[r2SCAN] magnesium hafnate (R3c, #161), (10-14) face (remark: may be polar): specific surface energy = 1.9 J/m2
[r²SCAN+rVV10] InTe5 (Cm, #8), (111) face (remark: perhaps lowered by a distortion): specific surface energy = 0.3 J/m2
[r²SCAN+rVV10] orthorhombic ZnGeN2 (Pna21), (010) surface: specific surface energy = 2.1 J/m2
[r2SCAN] La3O3Se (C2/m, #12), (40-1) face: specific surface energy = 0.5 J/m2